| compound | system | theory | remark | result |
|---|---|---|---|---|
| gas-phase reaction InMe2Et → InMeEt + Me | - | CCSD(T)//PBE0-D3(BJ) | not checked against measurements | BDE at 298 K 263.6 kJ mol⁻¹ |
| L10 AgSbTe2 | DFT-r2SCAN optimised crystal structure | HSE06 + Boltzmann transport with a constant relaxation time | the same calculation in r2SCAN missed its lab check on Hall coefficients for a constant mean free path; without dispersion, so weakly bound layers or chains may lie too far apart; the lattice has imaginary phonons at 295 K in one or more functionals; the mean Hall coefficient's sign depends on the scattering that is assumed; may not be converged | ordinary low-field Hall coefficient R_H for B ∥ a at 295 K (negative for electrons) -1.57 ×10⁻¹⁰ m³/C; low-field ordinary Hall coefficient R_H at 295 K for B ∥ c -2.22 ×10⁻¹⁰ m³/C; 295 K ordinary Hall coeff. (low field, avg. over directions, − for electrons, + for holes) -1.79 ×10⁻¹⁰ m³/C |